interstitial N at the coincidence interface of IrAl(110) with O-terminated α-quartz SiO2(0001), A = 1.27 nm² per solute, coincidence lattice of 10:6 surface meshes, azimuthal rotation 0°, SiO2 strained by 1.4% and -0.6% / RPBE (remark: not checked against measurements; an idealized interface, with no sites tried inside the SiO2; the partner has distorted) / minimum segregation energy over all sites, referenced to an interstitial site in bulk IrAl (negative = attractive) -3.04 eV